Formula & Symmetry & Case & Method & Remark & Result \\
\hline
gaseous GeMeBr2 & - & name: dibromo(methyl)germanium & binary-encounter-Bethe (BEB) theory on Hartree-Fock orbitals with an ωB97M-V threshold & not checked against measurements & peak total electron-impact ionization cross section 14.0 Å²; electron energy at the peak of the ionization cross section 62 eV \\
initially clean TiN(100) with 2.8 O atoms added per nm² & - & recoil ejection of TiO from the surface, T = 0 K, supercell area 0.71 nm², one trajectory following a 7.482 eV outward normal recoil of the whole TiO species, with its Ti atom 1.65 Å deeper than the topmost atom and 5 Ti–N bonds to the surface & r2SCAN molecular dynamics & - & gain in potential energy (at 12.71 fs) 1.12 eV; gain in potential energy (at 23.52 fs) 2.75 eV; gain in potential energy (at 39.5 fs) 4.46 eV; gain in potential energy (at 59.15 fs) 5.82 eV; gain in potential energy (at 90.02 fs) 6.56 eV; gain in potential energy (at 132.13 fs) 6.78 eV \\
beta-N4Si3 & - & complex formed by a H interstitial defect and an O interstitial defect (H_i–O_i), lowest-energy structure taken separately for each charge & HSE & not checked against measurements & relaxation volume (charge +1, Fermi level at the valence band top) 3.4 Å³; relaxation volume (charge +1, Fermi level at the conduction band bottom) 5.6 Å³; slope of the formation energy with tensile biaxial strain in the (001) plane (charge +1, Fermi level at the valence band top) -110 meV/%; slope of the formation energy with tensile strain under uniaxial stress along [100] (charge +1, Fermi level at the valence band top, minimum over orientations) -70 meV/%; slope of the formation energy with tensile strain under uniaxial stress along [100] (charge +1, Fermi level at the valence band top, maximum over orientations) -5 meV/% \\
clean (110) facet of W & - & reaction [CH3S]* + Hf(NMe2)4 → NMe2* + [CH3S]Hf(NMe2)3 (Hf(NMe2)4 = tetrakis(dimethylamido)hafnium) at a full inhibitor layer of methanethiol (bound by MeSH → CH3S* + ½ H2; 8.1 per nm²), less one molecule per cell,, 1.48 nm² surface unit cell & rev-vdW-DF2//r2SCAN+rVV10 & not checked against measurements; an inhibitor lifts off the surface, over an unknown barrier; from a constrained structure, not a true saddle; the reference layer relaxed to a lower form & transition-state energy (relative to the separated reactants) 2.80 eV; activation barrier (from the adsorbed state) 3.47 eV \\
α-cristobalite SiO2(101) with 4.9 Si-H per nm² & - & band of the bend of SiH bonded to three O (mixed with the motion of the slab's own bonds; 16 modes per cell), 1.6 nm² supercell & r2SCAN+rVV10 & such values missed their lab check in r2SCAN+rVV10 & harmonic wavenumber (intensity-weighted mean) 857 cm-1; harmonic wavenumber with D in place of H 691 cm-1 \\
intact O2 molecule in the interstitial space of amorphous In–Ga–Zn oxide (In/Ga/Zn = 3/1/1) & - & void-adjacent site where it sits as triplet O2 in charge state 0, neither O bonded to a metal, E_F at the CBM, relative to O2 gas & DD-PBE0 & a learned potential made the glass; not checked against measurements, and a related check on crystals missed; without dispersion; one site in one model & formation energy (charge -2) -0.16 eV \\
one Pt atom adsorbed on two epitaxial Pt monolayers constrained to the in-plane lattice of their Ru(0001) substrate & - & - & RPBE & the same calculation in r2SCAN+rVV10 missed its lab check on metal adatoms; the added element's arrangement is assumed & adsorption energy from the free atom (negative if bound) -3.665 eV \\
amorphous In-Ga-Zn oxide (In:Ga:Zn = 2:1:2) & - & O atom (bonded to 1 In, 2 Ga and 1 Zn at 1.85 to 2.19 Å), defect-free, quenched sample 1 & r²SCAN & such values missed their lab check; a learned potential made the glass & quadrupole coupling C_Q of ¹⁷O 2.61 MHz; field-gradient asymmetry η 0.89 \\
Cl in place of one Al atom 2.2 Å below the Al/Ir-terminated IrAl(110) surface & - & - & rev-vdW-DF2 & - & height of Cl above the clean surface's top atoms -1.75 Å; displacement of Cl from the lattice site 0.62 Å; distance from Cl to the nearest Ir 2.29 Å; Bader charge of Cl -0.36 e; largest displacement of a host atom 0.40 Å \\
an isolated pair of neutral Ba and Pt atoms & - & lowest electronic state found, head-on collision, by centre-of-mass energy & scalar-relativistic PBE0 & not checked against measurements; lacks spin-orbit coupling, which matters here & distance of closest approach (at 1 eV) 1.872 Å; distance of closest approach (at 3 eV) 1.816 Å; distance of closest approach (at 10 eV) 1.685 Å; distance of closest approach (at 30 eV) 1.503 Å; distance of closest approach (at 100 eV) 1.258 Å \\
LaRu4B4 & P42/n & r2SCAN structure & HSE06 + Boltzmann transport with a constant mean free path & the same calculation in r2SCAN missed its lab check & apparent carrier density from the size of the mean Hall coefficient at 295 K 0.947 ×10²² cm⁻³; Hall mobility at 295 K per nm of mean free path 3.38 cm²/(V s) \\
SiH3(NMe2) adsorbed on hydroxylated monoclinic ZrO2(-111), with 4.5 bridging OH per nm² & - & molecularly adsorbed at 0.75 per nm² & RPBE-D3//r2SCAN+rVV10 & not checked against measurements; a bond of the surface opens & adsorption energy (negative if bound) -1.43 eV \\